Computed values

According to r²SCAN with the gap of HSE06, with independent particles, Cu2Pb4Se5 (space group C2/m) has a film k at 365 nm of 3.07 and a film RI at 365 nm of 3.78.
According to r²SCAN, with independent particles, ε-tantalum mononitride (space group P-62m) has a film k at 365 nm of 2.25 and a film RI at 365 nm of 3.48.
At the r²SCAN, with independent particles level, ErRu4TaZr2 (space group P4/mmm) shows a film k at 365 nm of 2.88 and a film RI at 365 nm of 3.51.
At the r²SCAN+rVV10 with the gap of HSE06, with independent particles level, ordered Sn0.8Ge0.2Se (space group Pnma) shows a film k at 365 nm of 2.38 and a film RI at 365 nm of 3.73.
According to r²SCAN+U with the gap of HSE06, with independent particles, Cu2La2O5 (space group Pbam) has a film k at 365 nm of 0.40 and a film RI at 365 nm of 3.07.
At the r²SCAN, with independent particles level, OSc3 (space group P6_322) shows a film k at 365 nm of 1.73 and a film RI at 365 nm of 1.92.
At the r²SCAN, with independent particles level, Si8TaW3 (space group P4/mmm) shows a film k at 365 nm of 2.28 and a film RI at 365 nm of 4.23.
At the r²SCAN+rVV10, with independent particles level, Re2C (space group P63/mmc) shows a film k at 365 nm of 2.41 and a film RI at 365 nm of 2.66.
At the r²SCAN with the gap of HSE06, with independent particles level, HfPtRuSnTeZr (space group Pmm2) shows a film k at 365 nm of 2.79 and a film RI at 365 nm of 4.10.
According to r²SCAN, with independent particles, Al2RuZr6 (space group P-62m) has a film k at 365 nm of 2.81 and a film RI at 365 nm of 2.53.
At the r²SCAN with the gap of HSE06, with independent particles level, ordered Ag3Sn1.5Ge1.5Si2P6 (space group Cm) shows a film k at 365 nm of 2.45 and a film RI at 365 nm of 3.97.
According to r²SCAN with the gap of HSE06, with independent particles, AsSe3Si (space group R-3) has a film k at 365 nm of 1.88 and a film RI at 365 nm of 3.91.